Calculated properties

Bi2Nb4Si [I4/mcm, tetragonal] was studied in HSE, where its average DOS within approximately ±0.4 eV of the Fermi level equals 0.466 states/eV per atom.
Within HSE, the neutral V_Zn defect (3-fold site) in Pt4Sr3Zn4 [Immm, orthorhombic] (cell size N_atoms = 33) is found to have an average DOS within approximately ±0.4 eV of the Fermi level of 0.282 states/eV per atom.
A neutral O interstitial in Nb2PtSi2 [C2/m] (30-atom cell) was studied in OFR2 (remark: doubtful: the average over energy may be far from the value at the Fermi level itself, and can even change the other way), where its average DOS within approximately ±0.4 eV of the Fermi level equals 0.447 states/eV per atom.
Within r²SCAN, the Rh_Co defect in AlCo2Hf2InIr2 [P-4m2, tetragonal] (1/8 substitution) is found to have an average DOS within approximately ±0.4 eV of the Fermi level of 0.265 states/eV per atom, a spin polarization near the Fermi level of 79.51 %, a total magnetic moment per cell of 8.02 Bohr magnetons and a largest on-site spin moment of 1.510 Bohr magnetons.
Within r²SCAN+SOC, the Ni_Cu defect in AsCuPd2 [Fm-3m, cubic] (1/8 substitution) is found to have an average DOS within approximately ±0.4 eV of the Fermi level of 0.429 states/eV per atom.
The Au_Pt defect in Al2CuPt2 [P4/mbm, tetragonal] (1/12 substitution) was studied in SOGGA, where its average DOS within approximately ±0.4 eV of the Fermi level equals 0.260 states/eV per atom.
Hf2Pd9Sn [P4/mmm] was studied in HISS, where its average DOS within approximately ±0.4 eV of the Fermi level equals 0.129 states/eV per atom.
Within rVV10, the neutral V_Te defect (next to 2 Ti and 1 Zr) in Te4TiZr [P2/m, monoclinic] (cell size N_atoms = 24) is found to have an average DOS within approximately ±0.4 eV of the Fermi level of 0.533 states/eV per atom.